DFT results

| compound | space group | case | functional | remark | result | lab value |
|---|---|---|---|---|---|---|
| hcp Al(0001) surface | - | film thickness 9.4 Å | PET-MAD-S 1.6 (machine-learned potential) | - | surface energy 0.93 J/m² | Al (Fm-3m): mean surface energy 1.1 J/m² (300 K, approximate) |
| tin germanide SnGe3 | R3m | (11-20)-oriented surface, 12.7 Å film with H-terminated surfaces | r²SCAN | - | ionization potential 4.51 eV | - |
| GaAl4N5 | C2/m | (100) surface, 16.8 Å film | SevenNet-0 (machine-learned potential) | - | surface energy 3.56 J/m² | - |
| intermetallic Ni3Al4(001) surface | C2/m | film thickness 9.1 Å | GGA-PBE | - | surface energy 1.40 J/m² | - |
| tungsten molybdenum selenide WMoSe4 | Pmma | two-dimensional (2D) nanosheet, thickness 1 layer | PBE+D3(BJ) | - | formation energy -0.51 eV per atom | - |
| vaesite (NiS2) | - | S-site Se, on 1 of 16 sublattice sites | r²SCAN | doubtful: it includes the strain energy of another functional's geometry | substitution energy 0.27 eV | - |
| intermetallic Ni2Ag3(100) surface | C2/m | film thickness 3.8 Å | GGA-PBEsol | - | surface energy 1.51 J/m² | - |
| F2H4N2Sn | C2/m | two-dimensional (2D) nanosheet, thickness 1 layer | SevenNet-l3i5+D3(BJ) (machine-learned potential) | - | cleavage energy 0.52 J/m² | - |
| hcp Co(0001) surface | - | film thickness 6.0 Å | PW91 | - | work function 5.02 eV | work function 5.2 eV (single crystal, (0001) face, angle-resolved photoemission) |
| Ti2SnN3Br | P4/mmm | (110) surface, 10.8 Å film | GGA-PBE | - | density of states within about 0.2 eV of the Fermi level 0.403 states/eV per atom | - |
| intermetallic Li3Ag | Fm-3m | neutral Ag monovacancy, supercell size: 32 atoms | optB86b-vdW | - | density of states within about 0.4 eV of the Fermi level 0.369 states/eV per atom | - |
| aluminum indium nitride Al3InN4 | Cm | (010)-oriented surface, film thickness 4.8 Å | vdW-DF-cx | - | ionization potential 5.19 eV | - |
| iron zinc mercury antimonide Fe2ZnHgSb4 | P-3m1 | - | GGA-PBEsol | - | lattice constant a 4.202 Å; lattice constant c 21.12 Å | - |
| zinc-blende InP | F-43m | - | GFN1-xTB (tight binding) | - | longitudinal speed of sound in a polycrystal 4.670 km/s; transverse speed of sound in a polycrystal 2.261 km/s; elastic Debye temperature 253.2 K | longitudinal speed of sound 4.99 km/s, transverse speed of sound 3.08 km/s, Debye temperature 321 K (zincblende, 0 K) |
| vanadium tantalum carbide VTaC2 | - | thin (11-20)-oriented layer, thickness ≈ 9 Å, indexed as {110} in the underlying cubic cell, W substituted for the outermost V | WC | - | work function 4.31 eV | - |
| Sc3RuC4 | Immm | (100) surface, 8.2 Å film | r²SCAN+D3(BJ)-ATM | - | work function 3.64 eV | - |
| hafnium zirconium titanium nitride HfZrTiN3 | P3m1 | neutral Hf monovacancy, supercell size: 24 atoms | GGA-PBE | - | mean outward shift of the defect site's first shell of neighbours 0.096 Å; largest shift of a host atom 0.132 Å | - |
| hexagonal GaN | - | - | HSE06@PBE | - | calculated band gap 3.20 eV | band gap 3.44 eV (2H, direct) |
| CdZn5S6 | P3m1 | P substituting for S (site 2 of 6), 1 in 18 | r²SCAN | - | lattice constant a 3.844 Å; lattice constant c 19.16 Å; mean distance from the doped site to its 4 nearest neighbours 2.355 Å; change in volume per atom -0.081 % | - |
| chalcopyrite-type Sb2SnZn(110) surface | - | film thickness 4.4 Å | revPBE+D3(BJ) | - | ionization potential 4.69 eV | - |
| KBa2AsBr2 | Amm2 | - | PET-OMat-S (machine-learned potential) | - | highest zone-centre vibration of the computed cell 199.0 cm⁻¹ | - |
| BiGeSbTe4 | - | two-dimensional (2D) nanosheet | GGA-PBE | - | lattice constant a 4.298 Å; height between the outermost atoms 11.22 Å | - |
| palladium silicide PdSi | Pmmn | (001)-oriented surface, film thickness 20.0 Å | GGA-PBEsol | - | surface energy 1.24 J/m² | - |
| strontium silver silicide SrAg2Si2 | I4/mmm | - | GGA-PBEsol | doubtful: it includes the strain energy of another functional's geometry | formation energy -0.39 eV per atom | - |